Calculated properties

Calculations on BeSe [No. 10] with r2SCANh yield a net spin moment of 0.00 μ_B/atom.

Calculations on LaDyAl2O6 [Pmn21] with r²SCAN (remark: 4f moments left out) yield a net spin moment of 0.00 μ_B/atom.

Calculations on Nb₄SiC₂ [No. 63] with r²SCAN yield a net spin moment of 0.00 μ_B/atom.

Calculations on In₄Mo₆Mg₂Sc₃C₆ [No. 165] with r²SCAN yield a net spin moment of 0.00 μ_B/atom.

Calculations on MgF₂ [No. 164] with r2SCAN+rVV10 yield a net spin moment of 0.00 μ_B/atom.

Calculations on La₂BaO₄ [No. 186] with r2SCAN+rVV10 yield a net spin moment of 0.00 μ_B/atom.

Calculations on BaO₃ [No. 113] with r²SCAN yield a net spin moment of 0.00 μ_B/atom.

Calculations on LiN4 [I41/amd] with r2SCAN+rVV10 yield a net spin moment of 0.00 μ_B/atom.